Simulation summary

Mg2PdPt5 in Pbam; r2SCAN; width of hyperbolic range: 0.00 eV; mean interband ε2 from 800 to 2500 nm: 37
hexagonal AlPdZr in #189; r2SCAN; resistivity times mean free path along worst axis: 160 ×10⁻¹⁶ Ω m²
orthorhombic Ru3W in #59; r2SCAN; interband ε2 (3 eV): 32; interband ε2 (5 eV): 12
monoclinic Mo4W4Nb3 in #12; r2SCAN; mean Bader charge (Nb): 0.61 e; mean Bader charge (W): -0.34 e; mean Bader charge (Mo): -0.12 e
cubic HgNi4Np in #216; r2SCAN; interband ε2 (3 eV): 15; interband ε2 (5 eV): 8.9
C8H22I6N2Pb in P21/c; r²SCAN+rVV10; electrons per atom (filled shells, N 2p): 3.7; band centre from the valence band top (filled shells, N 2p): -8.63 eV; electrons per atom (filled shells, H 1s): 0.6; band centre from the valence band top (filled shells, H 1s): -6.10 eV; electrons per atom (filled shells, Pb 6s): 2.0; band centre from the valence band top (filled shells, Pb 6s): -6.94 eV
monoclinic Ta2SeS2 in #11; r2SCAN; resistivity times mean free path along worst axis: 177 ×10⁻¹⁶ Ω m²
monoclinic Sn2AuIrLa in #11; r2SCAN; electrons per atom (filled shells, La 5d): 2.1; band centre from the Fermi level (filled shells, La 5d): -2.34 eV; electrons per atom (filled shells, La 4f): 0.2; band centre from the Fermi level (filled shells, La 4f): -1.64 eV; electrons per atom (filled shells, Ir 5d): 8.2; band centre from the Fermi level (filled shells, Ir 5d): -2.51 eV
orthorhombic In2MnO5 in #62; HSE06; sizes of the largest moments within atomic spheres (Mn): 2.56 μB
cubic AuRbCs2F6 in #225; r2SCAN; energy above hull: 42 meV/atom; cohesive energy: 3.36 eV/atom; density: 5.16 g/cm³; formation energy with spin-orbit coupling: -2.292 eV/atom
MgNi2O4 in I41/amd; r²SCAN+U; electrons per atom (filled shells, Ni 3d): 8.0; band centre from the valence band top (filled shells, Ni 3d): -3.79 eV; electrons per atom (filled shells, O 2p): 5.1; band centre from the valence band top (filled shells, O 2p): -3.70 eV
monoclinic NiCoSc4 in #15; r2SCAN; electrons per atom (filled shells, Sc 3d): 1.9; band centre from the Fermi level (filled shells, Sc 3d): -1.64 eV; electrons per atom (filled shells, Co 3d): 8.0; band centre from the Fermi level (filled shells, Co 3d): -1.98 eV; electrons per atom (filled shells, Ni 3d): 8.9; band centre from the Fermi level (filled shells, Ni 3d): -2.23 eV